Calculated properties

G0W0+BSE gives trigonal dimagnesium silicate [P$\bar{3}$m1] a binding energy of the lowest direct exciton of 0.769 eV and a refractive index at 589 nm with excitons of 1.668. In the lab, Mg2SiO4 (forsterite) shows a refractive index of 1.67 (at 589 nm, single value for birefringent crystal).

HSE gives tetragonal CuLaSr$_2$ [P4mm] a lowest optical phonon at the zone centre (negative if imaginary) of 47.56 cm⁻¹.

r²SCAN gives hexagonal AgScO$_2$ [P6$_3$/mmc] ((0001) in-plane biaxial strain of -0.5%) a mean electron mass of 0.59 m_e.

rev-vdW-DF2 predicts that tetragonal silicon(IV) sulfide [P4$_2$/mnm] (remark: doubtful: the gap is so narrow that the bands may be crossed or inverted) has a calculated smallest direct gap of 0.467 eV.

r²SCAN predicts that NaAlSnTeSe3 [P1] has a volume of 32 Å³/atom.

DFT-LDA gives BaRhSi2 [R-3m] a volume of 21 Å³/atom.

HSE predicts that trigonal V$_3$Ta$_2$CN$_4$ [P3m1] has an energy of formation of -1.0 eV/atom.

HISS predicts that Pb3Sn2S5 [R-3m] has a volume of 26 Å³/atom.